Simulation summary

Formula & Symmetry & System & Method & Remark & Result \\
\hline
Ag6Al & R-3 & - & MVS & - & density of states within about 0.4 eV of the Fermi energy 0.271 states/eV per atom \\
Ti2MoPd (110) surface & Fm-3m & film thickness 8.8 Å & PET-MAD-S 1.6 (machine-learned potential) & - & surface energy γ 2.5 J m-2 \\
CoGaB2O6 & R-3 & - & HSE & - & theoretical largest Eg near the Fermi energy 4.334 eV; theoretical gap between the highest occupied and lowest unoccupied levels 4.334 eV \\
VMo4Ge3 & C2/c & neutral Mo vacancy, 32-atom cell, from the pure elements & GGA-PBEsol & - & defect formation energy 1.4 eV \\
FeCo4Pt (10-10) surface & P6/mmm & film thickness 13.8 Å & HSE & - & theoretical bandgap 0.0 eV \\
Mo2Ru5Cu & Amm2 & - & r²SCAN & - & lattice parameter a 4.312 angstrom; lattice constant b 5.455 angstrom; c-axis length 9.352 angstrom; calculated density 11.49 g/cc; avg. NN distance rNN 2.651 angstrom; average distance from Mo to its 12 nearest neighbors 2.694 angstrom \\
Ta7Mo & I4/mmm & (100) surface, 11.5 Å film & r²SCAN & - & workfunction 4.8 eV \\
Cs4RhO4 (010) surface & C2/m & film thickness 9.9 Å & GGA-PBEsol & - & CBM depth below vacuum 3.2 eV \\
Fe6CoPt & Pmmm & Ni(Co), on 1 of 4 sublattice sites & GGA-PBEsol & - & density of states within about 0.4 eV of the Fermi energy 0.847 states/eV per atom; spin polarization around the Fermi energy -40.87 %; net magnetic moment of the simulation cell (spin only) 71.7 μB; maximum atom-resolved spin moment 2.777 μB \\
HfZrSSe3 & Cm & - & GLLB-SC & - & theoretical Eg^dir 1.226 eV \\
Ba2Sr2Zn & - & (001) surface slab, ≈13-Å-thick layer, indices in the ordered crystal's lattice basis & DFT-LDA & - & density of states within about 0.2 eV of the Fermi energy 1.134 states/eV per atom \\
Sr6Te3S2Se & C2 & - & r²SCAN & doubtful & average electron effective mass 0.39 mₑ \\
Bi6S11I & P1 & pair in the middle configuration & rVV10 & - & pair association energy (negative favors association) -0.900 eV \\
Ti4V2C3N3 & P3m1 & - & r²SCAN & - & lattice parameter a 2.987 angstrom; c-axis length 14.63 angstrom \\
SnSi7C2 & Cm & neutral V(Si) (site 4 of 7), 30-atom cell, chemical potentials of the pure elements & optB88-vdW & doubtful: it includes the strain energy of another functional's geometry & defect formation energy 3.4 eV \\
Li7TaO6 & R3 & Fe substituting for Li (site 1 of 3), 1 in 28 & SOGGA11-X & doubtful & theoretical largest Eg near the Fermi energy 3.236 eV \\
Hf3VCN3 & Amm2 & neutral v(V), 32-atom simulation cell & r²SCAN & - & mean outward NN displacement Δr around the defect 0.087 angstrom; max. displacement of host atoms 0.114 angstrom \\
SbSeCl & R-3m & Sn(Sb), on 1 of 8 sublattice sites & rVV10 & doubtful: the moment doesn't fit the electron count, so bands are partly filled on this k-mesh & net magnetic moment of the simulation cell (spin only) 0.556 μB; maximum atom-resolved spin moment 0.105 μB \\
Hf8Zn11GaAl12 & Fmmm & - & r²SCAN & doubtful: the average over energy may be far from the value at the Fermi level itself, and can even change the other way & density of states within about 0.4 eV of the Fermi energy 0.262 states/eV per atom \\
Ti2NiAl (100) surface & I4/mmm & film thickness 10.3 Å & DFT-LDA & doubtful: it includes the strain energy of another functional's geometry & surface energy γ 2.1 J m-2 \\
Mg4HfSnO8 & F-43m & In(Sn), on 1 of 4 sublattice sites & PET-OMat-S (machine-learned potential) & - & substitution energy E_sub 1.7 eV \\
PtAg2 & P-3m1 & (10-11) surface, 9.2 Å film & r²SCAN & doubtful & density of states within about 0.2 eV of the Fermi energy 0.385 states/eV per atom \\
Li2MgCoF6 & R3 & Na(Li) (6-fold site), on 1 of 8 sublattice sites & r²SCAN & - & net magnetic moment of the simulation cell (spin only) 12 μB; maximum atom-resolved spin moment 2.695 μB \\
MoI3 & Pmmn & Te substituting for I (site 2 of 4), 1 in 24 & MACE-MPA-0 (machine-learned potential) & doubtful: it includes the strain energy of another functional's geometry & substitution energy E_sub 0.4 eV \\
NiTaO4 (110) surface & I41md & film thickness 7.0 Å & r²SCAN+rVV10 & - & CBM depth below vacuum 7.2 eV \\
B2 IrAl & Pm-3m & Li substituting for Ir, 1 in 16 & r²SCAN & - & substitution energy E_sub 0.8 eV \\
Sc6PAs5 & C2/m & - & r²SCAN+SOC & - & density of states within about 0.4 eV of the Fermi energy 0.115 states/eV per atom \\
HoOH & F-43m & - & TASK & - & maximum atom-resolved spin moment 3.867 μB \\
MgCdZn2O4 (100) surface & I-4m2 & film thickness 6.6 Å & GGA-PBEsol & - & CBM depth below vacuum 4.0 eV \\
Ta4Mo3Ir & Pmmm & - & GGA-PBEsol & - & atomic volume 16 Å3/atom \\
Pu4SeS3 & Pm-3m & - & GGA-PBEsol & - & density of states within about 0.4 eV of the Fermi energy 2.850 states/eV per atom; spin polarization around the Fermi energy 89.05 %; maximum atom-resolved spin moment 4.900 μB \\
KAlC2O6 & R-3 & N(O), 4.17% N substitution & HSE & - & theoretical largest Eg near the Fermi energy 3.834 eV; theoretical gap between the highest occupied and lowest unoccupied levels 3.834 eV; net magnetic moment of the simulation cell (spin only) 1 μB; maximum atom-resolved spin moment 0.462 μB \\